DFT results

r2SCAN+rVV10 predicts that Cu2CeBaCl8 in No. 147 has a NN Cu–Cl separation of 2.22 Å, a NN Ce–Cl separation of 2.65 Å and a NN Ba–Cl separation of 3.54 Å.
r2SCAN+rVV10 gives Ba4SiBr4 in No. 12 a NN Ba–Si separation of 3.12 Å and a NN Ba–Br separation of 3.25 Å.
r2SCAN predicts that NaLiN2O6 in No. 15 has a NN N–O separation of 1.24 Å, a NN Li–O separation of 2.15 Å and a NN Na–O separation of 2.33 Å.
r2SCAN+U predicts that PaMnRbO5 in No. 9 has a NN Mn–O separation of 1.76 Å, a NN Pa–O separation of 2.11 Å and a NN Rb–O separation of 2.69 Å.
r2SCAN+rVV10 predicts that Cs4GeBr6 in R-3c has a NN Ge–Br separation of 2.85 Å and a NN Cs–Br separation of 3.52 Å.
r2SCAN gives Ga3CoV12 in No. 47 a nearest-neighbour V–V distance of 2.18 Å, a NN V–Co separation of 2.57 Å and a NN V–Ga separation of 2.61 Å.
r2SCAN predicts that Ca2NiPd3Ga4 in P-4m2 has a NN Ni–Ga separation of 2.45 Å, a NN Pd–Ga separation of 2.45 Å and a NN Ca–Pd separation of 3.17 Å.
r2SCAN+rVV10 predicts that NpMg2Tl3Se6 in No. 12 has a NN Mg–Se separation of 2.75 Å, a NN Np–Se separation of 2.75 Å and a NN Tl–Se separation of 3.22 Å.
r2SCAN+rVV10 predicts that SnGeTe3 in No. 162 has a nearest-neighbour Ge–Ge distance of 2.43 Å, a NN Ge–Te separation of 2.58 Å and a NN Sn–Te separation of 3.09 Å.
r2SCAN gives Rb3TlAc2O6 in C2/m a NN Tl–O separation of 2.41 Å, a NN Ac–O separation of 2.54 Å and a NN Rb–O separation of 2.89 Å.
r2SCAN gives TmYO4H2 in No. 6 a NN O–H separation of 0.96 Å, a NN Tm–O separation of 2.23 Å and a NN Y–O separation of 2.26 Å.
r2SCAN gives LaCrGe3 in P63/mmc a nearest-neighbour Ge–Ge distance of 2.56 Å, a NN Cr–Ge separation of 2.58 Å and a NN La–Ge separation of 3.12 Å.